Compound; Space group; Case; Functional; Surface energy σ [J m-2]
ZrTi4N5; I4/m; (001) surface, 6.5 Å film; DFT-PBEsol; 1.43